Simulation summary

When unstrained HfSiO4 (amorphous) is measured, the band gap is 6.0 eV.
Q: What does hybrid DFT (HSE06) give for orthorhombic HfSiO₄ (Pnc2) (same cell size and shape as SiGeO₄)?
A: The calculated energy gap is 6.61 eV.

Task: estimate the hybrid DFT (HSE06) result for Ti4AlC2Se (P-6m2) (on the lattice of Ti4GaC2Se).
Answer: calculated energy gap 0.00 eV

Task: estimate the r²SCAN+D3(BJ) result for trigonal TiSnS₂Se₂ (P3̄m1) (6 GPa).
Answer: calculated energy gap 0.00 eV

Q: What does hybrid DFT (HSE06) give for Si5Ge3 (P-43m)?
A: The calculated energy gap is 1.08 eV.

Task: estimate the hybrid DFT (HSE06) result for orthorhombic InGaPSb (P222₁).
Answer: calculated energy gap 0.45 eV

Task: estimate the DFT (PBEsol) result for tetragonal LaIrAl₃ (I4mm) (same cell size and shape as LaIrGa₃).
Answer: calculated energy gap 0.00 eV

Q: What does hybrid DFT (HSE06) give for ZnPb2HgS4 (P-42m) (on the lattice of ZnCd2HgS4)?
A: The calculated energy gap is 1.03 eV.

In experiments on unstrained AlAs (zincblende, F-43m), the band gap is 2.15 eV (298 K).
Task: estimate the optB88-vdW result for zinc-blende AlAs (F-43m) (-1.5% uniaxial strain along [110]).
Answer: calculated energy gap 1.45 eV

Task: estimate the LAK result for BaCoNiAs2 (I-4m2) (on the lattice of BaCoNiP2).
Answer: calculated energy gap 0.00 eV

Task: estimate the DD-PBE0 result for trigonal NaLiTa₂S₄ (P3̄m1) (ε_biax = -1.5% in the (0001) plane, all other strains zero).
Answer: calculated energy gap 1.05 eV

In the lab, PbWO4 (I41/a) shows a band gap of 3.9 eV (scheelite).
Task: estimate the N12 result for scheelite-type PbWO4 (I41/a).
Answer: calculated energy gap 3.37 eV

Task: estimate the hybrid DFT (HSE06) result for rhombohedral LiLaTe₂ (R3̄m).
Answer: calculated energy gap 1.68 eV